Computed values

At the PBEsol level, Al2Ga2InN5 [R3m, No. 160] (under biaxial strain of -0.8% in the (11-20) plane) shows a conduction-band effective mass of 0.19 m0.

At the PBE level, Pb3CdSe2Te2 [R3m] (+0.75% shear strain between [11-20] and [1-100]) (remark: doubtful) shows a conduction-band effective mass of 0.18 m0.

As measured, unstrained O2Ti (anatase, I41/amd) has an electron mass of 1 m_e (smallest effective mass, slightly oxygen-deficient). At the LDA level, O2Ti [Pnma, No. 62] (under biaxial strain of +3% in the (001) plane) shows a conduction-band effective mass of 0.88 m0.

At the PBEsol level, Cd2HgMg2Se5 [R3m, No. 160] (at the lattice parameters of Mg2Cd2HgS5) shows a conduction-band effective mass of 0.08 m0.

At the r²SCAN level, hexagonal K3Sb (pressure: 1 GPa) shows a conduction-band effective mass of 0.18 m0.

According to r²SCAN, Ba3Hf2O9Zr [P4/mmm, No. 123] has a conduction-band effective mass of 0.54 m0.

At the PBE level, CaCl6PbSn [P312, No. 149] shows a conduction-band effective mass of 0.61 m0.

According to TASK, Hg2MgSTe2 [Imm2, No. 44] has a conduction-band effective mass of 0.11 m0.

At the PBEsol level, KLaO6Sn2 [P4/mmm, No. 123] (+1% [001] uniaxial strain) shows a conduction-band effective mass of 0.20 m0.

According to LDA, GeSe2 [Ibam] has a conduction-band effective mass of 0.47 m0.

According to PBEsol, O6Sc2SiZn [P21/c, No. 14] ([100]–[010] shear strain: +0.75%) has a conduction-band effective mass of 2.09 m0.

At the BLYP level, AlN3ScY [Imm2, No. 44] (pressure: 4 GPa) (remark: doubtful) shows a conduction-band effective mass of 0.33 m0.

According to PBE+D3(BJ), MoSSe [P-6m2, No. 187] has a conduction-band effective mass of 0.66 m0.

According to PBEsol, Al2GaN4Sc [P-42m, No. 111] has a conduction-band effective mass of 0.31 m0.

According to PBE, Al2AsP [R3m, No. 160] has a conduction-band effective mass of 0.33 m0.

At the PBE level, GeSi2 [I-4m2, No. 119] (uniaxially strained by +2% along [001], zero transverse strain) shows a conduction-band effective mass of 0.28 m0.

At the LDA level, MgO3Ti [P4mm, No. 99] (remark: doubtful) shows a conduction-band effective mass of 0.87 m0.

According to PBE+D3(BJ), CO5Sb2 [Imm2, No. 44] has a conduction-band effective mass of 0.57 m0.

At the PBEsol level, CsF6RbSn [P3m1, No. 156] (ε_biax = +2% in the (10-10) plane, all other strains zero) shows a conduction-band effective mass of 0.66 m0.

According to r²SCAN, Al2O6SrTi [R32, No. 155] has a conduction-band effective mass of 1.51 m0.

According to PBE, Cl6Cs2RbY [Fm-3m, No. 225] has a conduction-band effective mass of 0.44 m0.

At the PBE level, MoO12W3 [I4mm, No. 107] (ε_biax = +1.5% in the (100) plane, all other strains zero) (remark: doubtful: the gap is so narrow that the bands may be inverted) shows a conduction-band effective mass of 0.23 m0.

At the rSCAN level, AlGaNa2O4 [C2/m, No. 12] shows a conduction-band effective mass of 0.37 m0.

At the PBE level, Cd3In2O8Si [Cm, No. 8] (under biaxial strain of +1% in the (100) plane) (remark: doubtful: the gap is so narrow that the bands may be inverted) shows a conduction-band effective mass of 0.16 m0.

According to r²SCAN, rock-salt SrTe [Fm-3m, No. 225] (under biaxial strain of -1.6% in the (001) plane) (remark: doubtful) has a conduction-band effective mass of 0.35 m0.

At the LDA level, O8Si3Ti [Cmmm, No. 65] (under biaxial strain of -0.8% in the (100) plane) shows a conduction-band effective mass of 1.70 m0.

At the PBEsol level, AuLa4LiO8 [Cmmm, No. 65] (uniaxially strained by +4.5% along [001], zero transverse strain) shows a conduction-band effective mass of 1.17 m0.

At the PW91 level, Al2GaO6Sc [R3, No. 146] shows a conduction-band effective mass of 0.48 m0.

According to GLLB-SC, C2InNb [P63mc, No. 186] has a conduction-band effective mass of 0.47 m0.

At the r²SCAN level, GeSc2Se2Te2 [I-4m2] (-1% biaxial strain in the (001) plane) shows a conduction-band effective mass of 0.48 m0.

According to PBE+D3(BJ), O4SZn2 [P2/c, No. 13] (under biaxial strain of -1.5% in the (001) plane) has a conduction-band effective mass of 0.40 m0.

At the PBE level, N4PbSi2 [I-42d, No. 122] shows a conduction-band effective mass of 0.27 m0.